Calculated properties

Cu2ZnGeTe2S2 in P1; r2SCAN+rVV10; calculated VBM–CBM gap 0.49 eV
Mg3Be6Ga8Al2N16 in P-3m1; HSE06; calculated VBM–CBM gap 3.92 eV
silicon carbide in Pm; r²SCAN; calculated VBM–CBM gap 1.72 eV [observed: SiC (6H, P63mc): band gap 3.02 eV]
Cd3SnAsPSe2 in Pmm2; HSEsol; calculated VBM–CBM gap 0.57 eV